{"formula": "Si(111) with one F on each top Si atom", "case": "etch step (*Si)3Si• + CH3Cl(g) → (*Si)3SiCl + CH3(g) (the dangling bond taking Cl from CH3Cl), cell area 1.15 nm²", "xc": "transition-state theory on r2SCAN+rVV10", "remark": "this method missed its lab check on barriers; semilocal DFT tends to lower or remove radicals' barriers", "lg(r/s⁻¹) per free surface site at 25 °C, starting from the gas at a pressure of 1 Torr": 4.6, "lg(r/s⁻¹) per free surface site at 250 °C, starting from the gas at a pressure of 1 Torr": 4.0, "lg(r/s⁻¹) per free surface site at 600 °C, starting from the gas at a pressure of 1 Torr": 3.9, "log10 of the rate constant (s⁻¹) from the adsorbed state at 25 °C": 9.5, "log10 of the rate constant (s⁻¹) from the adsorbed state at 250 °C": 10.9, "log10 of the rate constant (s⁻¹) from the adsorbed state at 600 °C": 11.6}
{"formula": "amorphous SiO2 with 4.1 OH per nm²", "case": "etch step (*O)2SiF(OH) + HF(g) → (*O)SiF2(OH) + *OH (HF breaking the Si-O back bond), at a site where one Si atom starts bonded to F at 1.59, O at 1.59, O at 1.61, O at 1.63 Å, 1.45 nm² cell", "xc": "transition-state theory on ωB97M-V//r2SCAN+rVV10 with a CCSD(T) cluster correction", "remark": "r2SCAN+rVV10 missed its lab check on barriers; a higher saddle may lie on the way; one patch of a glass that a learned potential made; one site of one small amorphous model; the reference surface relaxed to a lower form; the surface is metastable, as it has a lower form", "lg(r/s⁻¹) per free surface site at 250 °C, starting from the gas at a pressure of 1 Torr": -3.2, "lg(r/s⁻¹) per free surface site at 600 °C, starting from the gas at a pressure of 1 Torr": -0.9, "log10 of the rate constant (s⁻¹) from the adsorbed state at 25 °C": -8.4, "log10 of the rate constant (s⁻¹) from the adsorbed state at 250 °C": 0.4, "log10 of the rate constant (s⁻¹) from the adsorbed state at 600 °C": 5.1}